Simulation summary

1. orthorhombic Mn2C (Pnnm), -0.8% uniaxial strain along [010]: DFT (PBEsol) V/N 9 Å³ per atom
2. TaW4Cr4 (I4/mmm), -1% biaxial strain in the (001) plane: DFT (PBEsol) N(E) within ~0.2 eV of EF 0.546 states/eV per atom, energy relative to the unstrained structure 4.449 meV atom⁻¹, average in-plane normal stress (+ tensile, − compressive) -5.244 GPa
3. ZrAuAl (Pnma): DFT (r2SCAN) calculated Eg 0.0 eV
4. trigonal ZnHgSeTe (P3m1): SCAN (remark: doubtful: it includes the strain energy of another functional's geometry) ΔHf -0.4 eV atom⁻¹